Simulation summary

formula	symmetry	method	remark	spin polarisation of the current along its most favourable direction [%]	largest altermagnetic band splitting [eV]	average altermagnetic spin splitting [eV]
tetragonal Ni₄(PO₄)₃	I4̄2d	r2SCAN+U	not an altermagnet	0.00	0.00	0.000